First-principles data

| formula | functional | Li-Br bond length to the leaving ligand in the reactant [Å] | Σ(Wiberg-Mayer bond orders) to the leaving ligand | relaxed force constant of the bond that breaks [N/m] | Bader fragment charge of the leaving ligand before dissociation [e] | vertical bond dissociation energy, electronic energy only [kJ mol⁻¹] |
|---|---|---|---|---|---|---|
| gas-phase reaction LiBr → Li + Br | PBE0-D3(BJ) | 2.170 | 0.34 | 120 | -0.92 | 410 |